First-principles data

* ZnWO4 in C2/c: r2SCAN+rVV10 shifted to the HSE06 gap long-wavelength refractive index 2.12, ε_∞ 4.50, refractive index n (λ = 589 nm) 2.18, Δn(λ → ∞) 0.235, Δn at 589 nm 0.259, Abbe number 29 [experiment: ZnWO4 (P2/c): refractive index 2.19 (single crystal, at 633 nm)]